Task: estimate the WC result for monoclinic Bi4Se4I3Cl in Pm (remark: doubtful: it includes the strain energy of another functional's geometry).
Answer: enthalpy of mixing ΔH_mix from the Pnma end members BiSeI and BiSeCl 10.35 meV atom⁻¹